compound, symmetry, method, spin-phonon frequency shift Δω at Γ [cm-1], lowest Γ-point optical phonon frequency across both magnetic orders [cm-1]
VWCl6, P-31m, r2SCAN+U+rVV10, 82, 12
KMn2HTe2, Pmmn, r2SCAN+rVV10, 26, 38
BaMn2OTe2, Imm2, r2SCAN+rVV10, 26, 61